DFT results

Crystal, Symmetry, Case, Functional, Remark, Result
tetragonal Ba1 La2 O5 Pt1, "P4/mbm, #127", Mg atom occupying a La lattice site (Mg_La), HSE, further charges may be stable, transition level above valence band (0/-1) 0.39 eV; transition level below conduction band (0/-1) 3.28 eV
NbVO4, C2/m, "(110) surface, ending in O over O and V, from the bulk band edges", r2SCAN+U, -, ionization potential 5.3 eV